{"formula": "GaNbS2", "sg": "P-6m2", "xc": "DFT-r2SCAN", "volume [Å³ per atom]": 19.7}
{"formula": "VHSe", "sg": "P2_1/m", "xc": "r2SCAN+rVV10", "volume [Å³ per atom]": 14.3}
{"formula": "Fe2Ti3Sn(PO4)6", "sg": "P1", "xc": "r2SCAN+U", "volume [Å³ per atom]": 12.5}
{"formula": "Pt2NiSn", "sg": "I4/mmm", "xc": "DFT-r2SCAN", "volume [Å³ per atom]": 15.2}
{"formula": "Cs2TaI5Cl", "sg": "I4mm", "xc": "r2SCAN+rVV10", "volume [Å³ per atom]": 40.8}
{"formula": "MnFeO3", "sg": "Ibca", "xc": "r2SCAN+U", "volume [Å³ per atom]": 10.5}
{"formula": "La3Ag2Sn4", "sg": "C2/m", "xc": "DFT-r2SCAN", "volume [Å³ per atom]": 28.1}
{"formula": "Mg3Zn13", "sg": "Amm2", "xc": "DFT-r2SCAN", "volume [Å³ per atom]": 15.4}
{"formula": "SrAg2In2", "sg": "C2/m", "xc": "DFT-r2SCAN", "volume [Å³ per atom]": 25.9}
{"formula": "Ba6AlSb2", "sg": "P-62m", "xc": "r2SCAN+rVV10", "volume [Å³ per atom]": 42.4}
{"formula": "SrCuInSe3", "sg": "P2_1/m", "xc": "r2SCAN+rVV10", "volume [Å³ per atom]": 24.2}
{"formula": "Fr2CdBr2Cl2", "sg": "I4/mmm", "xc": "r2SCAN+rVV10", "volume [Å³ per atom]": 36.0}
{"formula": "NiPtSbO6", "sg": "P4_2nm", "xc": "r2SCAN+U", "volume [Å³ per atom]": 10.9}
{"formula": "Ca2Ir2ZnAl", "sg": "Ibam", "xc": "DFT-r2SCAN", "volume [Å³ per atom]": 20.0}
{"formula": "AuIrTe2", "sg": "R-3m", "xc": "r2SCAN+rVV10", "volume [Å³ per atom]": 26.8}
{"formula": "Gd2MgPtO6", "sg": "P2_1/c", "xc": "DFT-r2SCAN", "volume [Å³ per atom]": 11.8}